According to r2SCAN, P substituting for Se in Cu3NbSeTe3 in R3m (1 in 4) has an a of 8.262 angstrom, a lattice parameter c of 10.34 angstrom, an average nearest-neighbor distance at the 4-coordinate dopant site of 2.316 angstrom and a change in cell volume per atom of -0.382 %.